DFT results

## GaN(0001) (0.75 ML OH + 0.25 ML H2O, occupying all Ga top sites), etch step *Ga + *OH + HF(g) + HF(g) → *Ga-F + HF(g) + H2O(g) (HF turning OH into H2O, with a second HF as the proton's relay), 1.05 nm^2 surface supercell
HSE06-D3(BJ)//r2SCAN+rVV10 results
remark: not checked against measurements; a higher saddle may lie on the way; the polar slab has an unscreened field; the saddle covers only a later part of the step; the saddle covers only part of the step; the saddle may be that of another motion; the surface is metastable, as it has a lower form
reverse barrier from an intermediate: 0.45 eV